HSE06 gives interstitial Ag (Ag(i)) in zinc-blende gallium phosphide (remark: this charge state isn't settled) a distance from the Ag atom to its nearest neighbour, P (charge +1) of 2.46 Å and a distance from the Ag atom to its nearest neighbour, P (charge -1) of 2.30 Å.